Computed values

Crystal & Space group & Case & Method & Remark & ¹¹⁵In isotropic hyperfine constant [MHz] & Axial hyperfine parameter b for indium-115 (with A∥ = a + 2b) [MHz] \\
\hline
bixbyite In2O3 & Ia-3 & Ge on In's site next to interstitial F, charge +1, spin 1/2, on the In site with 6 O at a mean 2.18 Å, about C1 symmetry, nucleus: In with 6 O at 2.12 to 2.31 Å, 4.45 Å from the atom with the most spin & DD-PBE0 on HSE06 geometries & a lower, rearranged state exists; the isotropic part lacks core polarization & -36.6 & 3.41 \\